α-cristobalite SiO$_{2}$(101) slab bearing 4.9 single silanols (≡Si-OH) per square nanometer of surface, band of the Si-O stretch of OH bonded to Si (mixed with the bend of OH bonded to Si; motion of the slab's own bonds; 5 modes per cell) at the reacting site before the step Y-O-H* + HfCl4 → Y-O-HfCl3* + HCl (earlier: YCp3 binds at O-H and loses Cp as CpH, then H2O replaces the grafted group's Cp with OH, releasing CpH (twice)), 1.6 nm² per periodic cell by r2SCAN+rVV10 (remark: one OH had gained or lost an atom beforehand, which the equation doesn't show) => mean length of the stretching bonds 1.631 Å